Computed values

Task: estimate the hybrid DFT (HSE06) result for cubic AgI (silver iodide) (space group Fm-3m).
Answer: calculated smallest direct band-gap energy E_g,dir 3.55 eV
Experiment gives AgI (wurtzite, P63mc) a band gap of 2.8 eV (300 K).

Q: What does PET-MAD corrected by r²SCAN, by classical dynamics give for orthorhombic CsRbPb2F6 (cesium rubidium lead fluoride) (space group Pmc21) (element: F, temperature: 800, vacancies: 0)?
A: The E_a for F diffusion (perfect lattice, DFT-corrected MLIP-MD) is 0.74 eV.

Task: estimate the VASP (PBEsol with hybrid band edges) result for CuGaSe2, doped with 10^19 cm⁻³ Mg and 10^18.8 cm⁻³ Cl, grown at 400 °C with anion share 0.4 and copper share 0.1.
Answer: acceptor level measured from the valence-band edge 0.0408 eV, log10(compensating charge concentration [cm^-3]) 20.33 and chemical-potential supersaturation 0.652 eV

Task: estimate the r²SCAN+rVV10 result for tetragonal LaCoSb2 (lanthanum cobalt antimonide) (space group P4/nmm).
Answer: mass density 7.51 g/cm3 and total DOS at the Fermi energy 0.413 per eV per atom

Q: What does DFT (r2SCAN) give for the He interstitial in orthorhombic Ti5AlGe2 (titanium aluminum germanide) (space group Cmcm)?
A: The E_b of one added He atom is -2.10 eV, the volume change on inserting one He atom is 5.0 Å^3 and the net spin moment change of the simulation cell after inserting one helium atom is 0.00 μ_B.

Task: estimate the DFT (r2SCAN) result for La3PS3 (space group R3c).
Answer: magnetic moment 0.00 μB/atom

Q: What does DFT (r2SCAN) give for tetragonal TiW2B4 (titanium tungsten boride) (space group P42/mmc)?
A: The volume is 9.5 Å^3/atom.

Task: estimate the hybrid DFT (HSE06) result for cubic LiAlSi (lithium aluminum silicide) (space group F-43m).
Answer: calculated smallest direct band-gap energy E_g,dir 2.29 eV

Task: estimate the r²SCAN+rVV10 result for a rhombohedral BiSCl(0001) slab (space group R-3m).
Answer: E_vac − E_VBM 6.94 eV

Task: estimate the G0W0@r²SCAN result for hexagonal PbZrMo2S6 (lead zirconium molybdenum sulfide) (space group P63/mcm).
Answer: calculated G0W0 band gap 0.94 eV

Task: estimate the DFT (r2SCAN) result for hexagonal GdOBr (space group P-6m2).
Answer: E_form -2.95 eV per atom

Task: estimate the r²SCAN+rVV10 result for cubic ZrWTc2 intermetallic (space group Fm-3m).
Answer: magnetic moment 0.00 μB/atom

Task: estimate the r²SCAN+rVV10 result for tetragonal Cs2SnBr2Cl4 (space group I4/mmm).
Answer: magnetic moment 0.00 μB/atom

Task: estimate the r²SCAN+rVV10 result for orthorhombic HoYCl6 (holmium yttrium chloride) (space group F222).
Answer: mass density 3.19 g/cm3 and decomposition energy (negative if stable) 16 meV/atom

Task: estimate the r²SCAN+rVV10 result for the (110) surface of HfZrReCu (space group F-43m).
Answer: surface formation energy 2.32 J m-2

Q: What does DFT (r2SCAN) give for Mn2CoGe2 (space group P-6m2)?
A: The E_form is -0.17 eV per atom.

Q: What does r²SCAN+rVV10 give for a tetragonal CsN3(1 0 0) slab?
A: The surface formation energy is 0.25 J m-2.

Task: estimate the r²SCAN+rVV10 result for the (10-12) facet of hexagonal HfTi intermetallic (space group P-6m2).
Answer: surface formation energy 2.24 J m-2

Q: What does hybrid DFT (HSE06) give for orthorhombic DyLuS3 (dysprosium lutetium sulfide) (space group Pnma)?
A: The bulk modulus K at the HSE06 level is 87 GPa, the modulus of rigidity from HSE06 is 48 GPa and the E (HSE06) is 121 GPa.

Q: What does r²SCAN+rVV10 give for the (0 0 1) facet of tetragonal Zr2AlSb3 (zirconium aluminum antimonide) (space group P-4m2)?
A: The surface formation energy is 0.95 J m-2.

Task: estimate the hybrid DFT (HSE06) result for tetragonal SrLaGaO4 (strontium lanthanum gallium oxide) (space group I4mm).
Answer: volume 13.2 Å^3/atom

Q: What does r²SCAN+U, scaled to measurement give for CaZnO2 (space group R-3m)?
A: The E_em(Mn²⁺) from r²SCAN+U is 1.68 eV.

Q: What does the study of a defect (r²SCAN, against HSE06's band edges) give for the H interstitial in spinel MgAl2S4?
A: The defect formation energy (DFE) with E_F at the center of the band gap, under defect-favoring growth conditions is 1.67 eV.

Task: estimate the learned potential, on a structure that it relaxed and DFT didn't result for the (0 1 0) facet of orthorhombic Pd4Te (palladium telluride) (space group Cmcm).
Answer: oxygen adatom adsorption energy E_ad predicted by an ML potential on its own relaxed structure 2.59 eV, MLIP adsorption energy of OOH (MLIP-relaxed structure) 4.85 eV and adsorption energy difference E_ads(O) − E_ads(OOH) from MLIP relaxations -2.26 eV